Calculated properties

Within DFT (PBEsol), CdCr2VO6 (R3) (ordered R3 structure with 38% unlike-atom pairs) is found to have a highest spin moment of any atom of 2.490 Bohr magnetons and an energy relative to the R3 ordering with 100% unlike pairs of -2.513 meV per atom.
MgMoF6 (P-31c) ((0001)-plane biaxial strain: -0.8%) was studied in HSE12s, where its highest spin moment of any atom equals 1.315 Bohr magnetons.